## BeZnO2 [I-42d]
RPA@r²SCAN results
remark: doubtful: it includes the strain energy of another functional's geometry
energy of formation: -2.36 eV/atom

## MgVRh<sub>2</sub> [Fm-3m]
GGA-PBEsol results
energy of formation: -0.38 eV/atom

## Ba<sub>2</sub>SrLu<sub>4</sub>O<sub>9</sub> [R32], external pressure of 5 GPa
HSE06 results
theoretical band gap: 4.76 eV

## Pt<sub>3</sub>PdGe<sub>4</sub> [Pm]
r²SCAN+rVV10 results
volume: 16.2 Å³/atom

## AuGaSeTe [P-6m2]
optB88-vdW results
density of states within about 0.2 eV of the Fermi level: 0.416 states/eV per atom

## La<sub>2</sub>Ru<sub>2</sub>SnSi [P4mm]
r²SCAN results
lattice constant a: 4.416 Å
lattice constant c: 7.185 Å
density: 7.426 g/cm³
mean distance to the nearest neighbour: 2.712 Å

## Ti<sub>2</sub>CuAl<sub>4</sub> [R-3m]
GGA-PBEsol results
energy of formation: -0.11 eV/atom

## KTlBr<sub>2</sub> [R-3m]
SOGGA11-X results
volume: 37.8 Å³/atom